formula, symmetry, method, result
NiIr3Ga3, "Cmmm, no. 65", r2SCAN, intraband plasma frequency 3.78 eV; RMS Fermi velocity 4.13 ×10⁵ m/s; ρ0 × λ 17.3 ×10⁻¹⁶ Ω m²; minimum plasma frequency 3.48 eV; maximum plasma frequency 4.30 eV; ρλ along the most favorable axis 14.2 ×10⁻¹⁶ Ω m²
Ir2Ga9, P21/c, r2SCAN, single-crystal elastic constant C46 -2.4 GPa